At the optB88-vdW//r2SCAN+rVV10 level, the reaction [C4H9O3P]H* + Hf(NMe2)4 → [C4H9O3P]Hf(NMe2)3* + HNMe2 (Hf(NMe2)4 = tetrakis(dimethylamido)hafnium) at a full inhibitor layer of butylphosphonic acid (bound by BuPO3H2 + OH* → PC4H10O3* + H2O; 5.4 per nm²), less one molecule per cell, on amorphous Al₂O₃ with 7.2 OH/nm² (lateral cell area: 1.11 nm²) (remark: not checked against measurements; one patch of a glass that a learned potential made; the reference layer relaxed to a lower form; the slab has a lower form) shows a reaction energy (from the separated reactants to the adsorbed products) of -2.41 eV and a reaction energy (from the separated reactants to the separated products) of -2.04 eV.
At the r2SCAN+rVV10//rev-vdW-DF2 level, CCCC(a) → CCC(a) + C(a) on the molybdenum (321) surface (remark: not checked against measurements) shows a reaction energy (each species adsorbed separately) of -0.30 eV.